DFT results

PET-MAD-S 1.6 (machine-learned potential) predicts that a Ge(Al) center (next to 8 Al and 4 Cu) in Cu2Al3 (I4/mmm) (sublattice concentration 1/15) has a substitution energy of 0.60 eV. DFT-PBE predicts that a Ba(La) center in LaIn3 (Pm-3m) (sublattice concentration 1/8) has a substitution energy of 1.04 eV. DFT-PBEsol gives Al substituting for Zn in ZnGa2O4 (I41/amd) (1 in 4) a substitution energy of -1.49 eV. DFT-PBE predicts that a Bi(S) center (next to 6 Pb) in Pb2SnS2Te (P3m1) (sublattice concentration 1/8) (remark: doubtful) has a substitution energy of 1.92 eV. PET-MAD-S 1.6 (machine-learned potential) gives a Ca(Na) center in sodium hydrogen fluoride (NaHF2) (I4/mcm) (sublattice concentration 1/8) a substitution energy of -0.90 eV. AM05 gives Te substituting for As in In3AsSb2 (Cm) (1 in 5) (remark: doubtful: it includes the strain energy of another functional's geometry) a substitution energy of -0.08 eV. DFT (r2SCAN) gives an As(Ge) center in Pt2GeSi (Pmc21) (sublattice concentration 1/8) (remark: doubtful: it includes the strain energy of another functional's geometry) a substitution energy of 0.77 eV. PBE+D3(BJ) predicts that a N(S) center (next to 3 Sn) in ZrSnS2Se2 (P3m1) (sublattice concentration 1/8) has a substitution energy of 3.00 eV. PET-MAD-S 1.6 (machine-learned potential) predicts that an In(Pb) center (8-fold site) in shandite Ni3Pb2S2 (sublattice concentration 1/8) has a substitution energy of -0.34 eV. PBE+D3(BJ)-ATM predicts that a Si(As) center in SrAuAs (Cmcm) (at a (10-10) biaxial strain of +3% (ordered structure's axes), site fraction 1/8) (remark: doubtful: it includes the strain energy of another functional's geometry) has a substitution energy of 0.64 eV. r²SCAN+D3(BJ) predicts that a Fe(Ga) center (site 2 of 2) in gallium(II) selenide (GaSe) (P-6m2) (sublattice concentration 1/16) has a substitution energy of 1.69 eV. PBE+D3(BJ) predicts that a Br(S) center in Hf2SSe2Te (P3m1) (at a (0001) biaxial strain of +1.2% (ordered structure's axes), site fraction 1/4) has a substitution energy of 0.43 eV. vdW-DF-C09 predicts that As substituting for S in Sr3Sc2Cu2O5S2 (I4/mmm) (1 in 4) (remark: doubtful: it includes the strain energy of another functional's geometry) has a substitution energy of 2.00 eV. DFT (LDA) gives a Ni(In) center in InAg3O2 (R-3m) (sublattice concentration 1/4) (remark: doubtful: it includes the strain energy of another functional's geometry) a substitution energy of 0.45 eV. DFT-PBE predicts that O substituting for C (site 2 of 3) in Ta4WC5 (R-3m) (1 in 20) has a substitution energy of -1.91 eV. DFT-PBEsol gives Fe substituting for Ga in In3GaTe4 (I-42m) (1 in 4) a substitution energy of 1.40 eV. RPBE gives N substituting for C in CaC2-II (C2/c) (1 in 16) (remark: doubtful: it includes the strain energy of another functional's geometry) a substitution energy of -0.84 eV. optB88-vdW predicts that a Cd(Sb) center (site 3 of 4) in Ge2Sb4SeTe7 (P1) (sublattice concentration 1/8) (remark: doubtful: it includes the strain energy of another functional's geometry) has a substitution energy of -0.23 eV. PBE+D3(BJ) gives a Se(S) center in HfSTe (P-6m2) (sublattice concentration 1/8) a substitution energy of 0.41 eV. RPBE gives a W(Nb) center in C15 NbCr2 (Fd-3m) (sublattice concentration 1/8) (remark: doubtful: it includes the strain energy of another functional's geometry) a substitution energy of 0.39 eV. DFT-PBE predicts that a B(Si) center in Ge5Si (P21) (sublattice concentration 1/4) (remark: doubtful: it includes the strain energy of another functional's geometry) has a substitution energy of 0.92 eV. DFT (r2SCAN) predicts that a Sb(Ge) center (site 4 of 5) in PbGe7 (Pmm2) (sublattice concentration 1/28) has a substitution energy of 0.54 eV. PBEsol+D3 gives an As(S) center in zinc blende ZnS (F-43m) (sublattice concentration 1/16) a substitution energy of 2.93 eV. DFT-PBEsol gives P substituting for Ge in Si4GeC3 (P-43m) (1 in 4) (remark: doubtful: it includes the strain energy of another functional's geometry) a substitution energy of -2.53 eV.